Simulation summary

At the DFT (r2SCAN) level, vacancy-compensated In-doped zinc-blende Zn0.67Mg0.33O (In on 4.17% and vacancies on 2.08% of cation sites) (relaxed lattice parameters and positions (zero stress), one Zn29Mg16In2O48 SQS, no configurational averaging) (remark: not checked against measurements) shows a unit-cell dimension a of 4.576 Å.